Computed values

[r2SCAN meta-GGA] Gd2 O11 Ti4 in C2/c: square root of the a-axis mean-square displacement of O at 298 K = 0.085 Å, √⟨u_b²⟩ of O at 298 K = 0.079 Å, √⟨u_c²⟩ of O at 298 K = 0.077 Å
[r2SCAN meta-GGA] As1 F1 Mg1 Sr1 in P4/nmm: √⟨u_c²⟩ of Sr at 298 K = 0.104 Å, r.m.s. amplitude of thermal vibration of Sr transverse to the c-axis at T = 298 K = 0.099 Å, √⟨u_c²⟩ of Mg at 298 K = 0.110 Å, r.m.s. amplitude of thermal vibration of Mg transverse to the c-axis at T = 298 K = 0.088 Å, √⟨u_c²⟩ of As at 298 K = 0.095 Å, r.m.s. amplitude of thermal vibration of As transverse to the c-axis at T = 298 K = 0.089 Å
[r2SCAN meta-GGA] Cu2 Ge1 S2 Se2 Zn1 in Pmn2_1: square root of the a-axis mean-square displacement of Cu at 298 K = 0.118 Å, √⟨u_b²⟩ of Cu at 298 K = 0.127 Å, √⟨u_c²⟩ of Cu at 298 K = 0.118 Å, square root of the a-axis mean-square displacement of Zn at 298 K = 0.111 Å, √⟨u_b²⟩ of Zn at 298 K = 0.111 Å, √⟨u_c²⟩ of Zn at 298 K = 0.106 Å
[r2SCAN meta-GGA] Ag2 F8 Sn1 Sr1 in P2/m: square root of the a-axis mean-square displacement of Ag at 298 K = 0.175 Å, √⟨u_b²⟩ of Ag at 298 K = 0.119 Å, √⟨u_c²⟩ of Ag at 298 K = 0.125 Å, square root of the a-axis mean-square displacement of Sr at 298 K = 0.116 Å, √⟨u_b²⟩ of Sr at 298 K = 0.095 Å, √⟨u_c²⟩ of Sr at 298 K = 0.129 Å
[r2SCAN meta-GGA] ordered MgSe0.2S0.8 in I4/mmm: √⟨u_c²⟩ of Mg at 298 K = 0.100 Å, r.m.s. amplitude of thermal vibration of Mg transverse to the c-axis at T = 298 K = 0.098 Å, √⟨u_c²⟩ of Se at 298 K = 0.082 Å, r.m.s. amplitude of thermal vibration of Se transverse to the c-axis at T = 298 K = 0.079 Å, √⟨u_c²⟩ of S at 298 K = 0.079 Å, r.m.s. amplitude of thermal vibration of S transverse to the c-axis at T = 298 K = 0.085 Å
[r2SCAN meta-GGA] Sc2 Se3 in C2/c: square root of the a-axis mean-square displacement of Sc at 298 K = 0.096 Å, √⟨u_b²⟩ of Sc at 298 K = 0.091 Å, √⟨u_c²⟩ of Sc at 298 K = 0.091 Å, square root of the a-axis mean-square displacement of Se at 298 K = 0.092 Å, √⟨u_b²⟩ of Se at 298 K = 0.096 Å, √⟨u_c²⟩ of Se at 298 K = 0.090 Å
[r2SCAN meta-GGA] Sr6ScAl(BO3)6 in R-3: √⟨u_c²⟩ of B at 298 K = 0.070 Å, r.m.s. amplitude of thermal vibration of B transverse to the c-axis at T = 298 K = 0.074 Å, √⟨u_c²⟩ of O at 298 K = 0.079 Å, r.m.s. amplitude of thermal vibration of O transverse to the c-axis at T = 298 K = 0.087 Å
[r2SCAN meta-GGA] Ca2ZrSnO6 in R3: √⟨u_c²⟩ of O at 298 K = 0.088 Å, r.m.s. amplitude of thermal vibration of O transverse to the c-axis at T = 298 K = 0.079 Å
[r2SCAN meta-GGA] HP2-SiS2 in P21/c: square root of the a-axis mean-square displacement of Si at 298 K = 0.106 Å, √⟨u_b²⟩ of Si at 298 K = 0.108 Å, √⟨u_c²⟩ of Si at 298 K = 0.110 Å, square root of the a-axis mean-square displacement of S at 298 K = 0.116 Å, √⟨u_b²⟩ of S at 298 K = 0.120 Å, √⟨u_c²⟩ of S at 298 K = 0.129 Å
[r2SCAN meta-GGA] Sr2PdScO6 in P21/c: square root of the a-axis mean-square displacement of Sc at 298 K = 0.065 Å, √⟨u_b²⟩ of Sc at 298 K = 0.065 Å, √⟨u_c²⟩ of Sc at 298 K = 0.065 Å, square root of the a-axis mean-square displacement of O at 298 K = 0.090 Å, √⟨u_b²⟩ of O at 298 K = 0.095 Å, √⟨u_c²⟩ of O at 298 K = 0.091 Å
[r2SCAN meta-GGA] Ba1 H9 Re1 in P6_3/mmc: √⟨u_c²⟩ of Ba at 298 K = 0.100 Å, r.m.s. amplitude of thermal vibration of Ba transverse to the c-axis at T = 298 K = 0.120 Å, √⟨u_c²⟩ of Re at 298 K = 0.091 Å, r.m.s. amplitude of thermal vibration of Re transverse to the c-axis at T = 298 K = 0.103 Å, √⟨u_c²⟩ of H at 298 K = 0.182 Å, r.m.s. amplitude of thermal vibration of H transverse to the c-axis at T = 298 K = 0.201 Å
[r2SCAN meta-GGA] Ir1 Nb1 Si1 in Pnma: square root of the a-axis mean-square displacement of Nb at 298 K = 0.054 Å, √⟨u_b²⟩ of Nb at 298 K = 0.065 Å, √⟨u_c²⟩ of Nb at 298 K = 0.054 Å, square root of the a-axis mean-square displacement of Ir at 298 K = 0.051 Å, √⟨u_b²⟩ of Ir at 298 K = 0.052 Å, √⟨u_c²⟩ of Ir at 298 K = 0.054 Å